DFT (LDA) gives an 8-layer stack of MoSe2 in AbA BcB CaC AbA BcB CaC AbA BcB stacking (sites lettered from the bottom, anions in capitals) (remark: not checked against measurements) a ⟨φ⟩_8 − ⟨φ⟩_7 (layer averages of the electrostatic potential at the atoms, numbered from the lowest layer) of -81.3 mV. r2SCAN with a full core hole gives an O atom (neighbours Ga at 1.85 Å (which has 4 O), Ga at 1.86 Å (4 O), Zn at 2.00 Å (4 O); 2.83 Å from the defect) at an O vacancy (charge +2; the missing O was bonded to 1 In and 2 Ga; nearest metals In at 2.1 Å, Ga at 2.6 Å, Ga at 2.7 Å, Ga at 2.8 Å and Zn at 3.0 Å) in amorphous InGaZnO4 (a-InGaZnO4) (1 eV broadening, energies calibrated against the measured ZnO peak) (remark: such values missed their lab check; a learned potential made the glass; includes a lasting rearrangement of the glass) an oxygen K-edge XAS onset (0.25 Mb cross-section threshold) of 532.55 eV, a centroid energy of the O K-edge absorption spectrum between 528 and 548 eV of 538.60 eV, an oxygen K-edge absorption peak energy (1st of 3 peaks) of 535.7 eV, an O K-edge NEXAFS peak energy (2nd peak out of 3) of 540.6 eV and a position of the 3rd of 3 oxygen K-edge X-ray absorption peaks of 544.8 eV. LAK on r2SCAN geometries gives a Zn atom (bonded to 4 O at 1.93 to 2.05 Å) in Ga-Zn-O in the amorphous phase (Ga:Zn at. ratio 2:1) (no defects, quench #1) (remark: such values missed their lab check; a learned potential made the glass) a ⁶⁷Zn quadrupolar coupling constant C_Q of -25.5 MHz. r2SCAN+rVV10 gives Sn-doped t-HfO2 (P42/nmc, 3.12% Sn on cation sites) (fully relaxed Hf31SnO64 supercell, one special quasi-random structure) a cell volume divided by the number of cation sites of 33.02 Å3. transition-state theory on optB88-vdW//r2SCAN+rVV10 gives tricarbonyl(trimethylenemethane)ruthenium adsorbed on a full inhibitor layer of methanesulfonic acid (bound by MeSO3H → CH3SO3* + ½ H2; 5.7 per nm²) on clean Ru(0001) (cell footprint 1.57 nm², gas pressure set to 10 Pa) (remark: not checked against measurements; with estimated vibrations) a log10 θeq of the intact molecule at 250 °C, neglecting reactions of -9.4. HSE06 on r2SCAN geometries gives copper replacing silicon at the carbon-core 90° Shockley partial basal dislocation in SiC (No. 186) (4H polytype, Burgers vector 1/3⟨1-100⟩, line along ⟨11-20⟩, glide plane (0001), core structure: glide set, with the double-period reconstruction, one defect per 12.3 Å of line) (remark: the same calculation in r2SCAN missed its lab check in Si) a defect–dislocation interaction energy, attraction counted as positive, Fermi energy 0.49 eV above the valence band edge of 1.70 eV and a defect–dislocation interaction energy, attraction counted as positive, Fermi energy 2.91 eV above the valence band edge of 1.07 eV. DFT-r2SCAN gives an O atom (bonded to 2 In, 1 Ga and 1 Zn; 2.59 Å from the defect) at an O vacancy holding one H (charge -1; as H on metal; the missing O was bonded to 3 In and 1 Ga; nearest metals Ga at 1.7 Å, In at 2.4 Å, In at 2.6 Å, In at 2.9 Å and In at 3.4 Å) in amorphous indium gallium zinc oxide with an atomic ratio of In:Ga:Zn = 3:1:1 (remark: not checked against measurements; a learned potential made the glass; it may ionize in a larger cell; metals trap two of the electrons, and in HSE06 such forms are almost never as stable as charge +1; includes a lasting rearrangement of the glass; without the cell's charged background, about 0.2 eV higher per unit of positive charge; with the core hole its sign may differ) an initial-state oxygen 1s core-electron binding energy minus its mean value in the film without defects of -0.01 eV and an O 1s binding energy shift in the initial-state approximation, relative to the same atom without the defect of -0.19 eV. LC-ωPBE-D3(BJ)/SMD//B3LYP-D4 predicts that the aqueous oxidation of the Si-Si bond of Si(GeH3)(SiH3)(OH)-SiH3 (a cluster model of SiGe) by peracetic acid (multistep oxidation in 1 M etchant with 3 extra explicit solvent waters) (remark: this method missed its lab check) has a Gibbs free energy of the product complex relative to the separated reactants at 25 °C of -497.0 kJ mol⁻¹. r2SCAN ΔSCF on r2SCAN+rVV10 geometries gives a C atom (in C8H20HfO4; bonded to 2 H, O and C; C-O 1.41 Å, C-C 1.52 Å; one of 3 alike) of reacted Hf(OEt)4 (split into C6H15HfO3 (on O) and C2H5O (on Si)) on SiO2 (amorphous, 4.1 surface OH per nm²) (adsorbate coverage of 0.34 per nm²) (remark: not checked against measurements; one small patch, and a learned potential made the glass; the surface is metastable, as it has a lower form; other products may be lower) a core-level C 1s binding-energy shift (relative to C bonded to 2 H, O and C in gaseous Hf(OEt)4) of -0.44 eV, an initial-state part of the C 1s shift (relative to C bonded to 2 H, O and C in gaseous Hf(OEt)4) of 0.12 eV and a final-state (screening) part of the C 1s shift (relative to C bonded to 2 H, O and C in gaseous Hf(OEt)4) of -0.56 eV. DFT-r2SCAN gives the (As_{N} + B_{Ga}) complex in wurtzite GaN (No. 186) (minimum-energy configuration at every charge state) (remark: one charge would lose its carrier to a band; not checked against measurements) a (2+/1+) level relative to the valence band maximum of -0.20 eV, a pressure coefficient of the (+2/+1) transition level relative to the valence band maximum of -20 meV/GPa and a linear pressure coefficient of E_CBM − ε(+2/+1) of 56 meV/GPa. a mean-field microkinetic model on optB88-vdW//rev-vdW-DF2 (worse than guessing on published processes) gives thermal ALD of MoSi2 on Si-terminated tetragonal MoSi2(112) from MoI4, then SiH4 (doses: 10 Pa for 2 s then 100 Pa for 10 s, with 5 s purges) (remark: this model missed its lab check; growth from the precursor alone may be false; saturation is unsure, as dense layers rebuild the surface; unlimited, CVD-like growth from an endless supply of gas, with solid MoI2 favoured; the amount may depend on the film's assumed reach) a net number of Mo atoms deposited per unit area per cycle at 400 °C of 25 atoms/nm² and a net number of Si atoms deposited per unit area per cycle at 400 °C of 51 atoms/nm². DFT-r2SCAN gives the MnP-type NiSi(010) / 4 atomic planes of bcc Ta(110) / MnP-type NiSi(010) junction (bottom-to-top order, 3:11:3 commensurate interface supercell (surface cells per layer), max. strain 1.1%, layer-to-layer twist of close-packed rows 7°, then 7°) (remark: this method missed its lab check; an idealized interface; a lower structure may exist) a Dupré work of adhesion WA between Ta and the NiSi on top of it of 4.23 J m⁻². transition-state theory on rev-vdW-DF2//r2SCAN+rVV10 predicts that the reaction O-H* + HfCl4 → O-HfCl3* + HCl at a full inhibitor layer of bis(dimethylamino)dimethylsilane (bound by SiMe2(NMe2)2 + H* → SiC4H12N* + C2H7N; 1.8 per nm²) on amorphous Al2O3 with 7.2 OH per nm² (1.11 nm² cell, gas at 10 Pa) (remark: not checked against measurements; a lower path may exist; from a constrained structure, not a true saddle; one patch of a glass that a learned potential made; the slab has a lower form; the top may be a constrained point on the way into the layer; with estimated vibrations) has an Arrhenius activation energy at 250 °C, relative to the adsorbed state of 0.89 eV, a log10 of the first-order rate constant for reaction of the adsorbed species, in s⁻¹, at 250 °C of 5.7 and a log10 of the fraction of impinging molecules that react at 250 °C of -4.2. DFT-PBEsol predicts that perovskite SrTiO3 with 1 Ti for Sr and 1 Sr vacancy in 4 formula units (lowest arrangement found, stress-free) (remark: not checked against measurements) has an energy relative to 0.5 perovskite SrTiO3 + 0.75 rutile TiO2 of 337.5 meV per formula unit. r2SCAN+rVV10//rev-vdW-DF2 predicts that the (112) surface of Al3Ti (I4/mmm) (axes: 3.8 × 3.8 × 8.6 Å) (remark: not checked against measurements) has a work function Φ of 4.25 eV. HSE06 on r2SCAN geometries predicts that an O atom (bonded to 3 Ga; 2.50 Å from the defect) at an O vacancy holding one H (charge -1; as H on metal; the missing O was bonded to 1 In and 2 Ga; nearest metals Ga at 1.7 Å, In at 1.8 Å, Ga at 2.3 Å, Ga at 3.2 Å and Ga at 3.3 Å) in amorphous indium gallium zinc oxide with an atomic ratio of In:Ga:Zn = 1:4:1 (remark: such values missed their lab check; a learned potential made the glass; metals trap two of the electrons, and in HSE06 such forms are almost never as stable as charge +1) has a ¹⁷O quadrupole coupling constant (C_Q) of 6.07 MHz.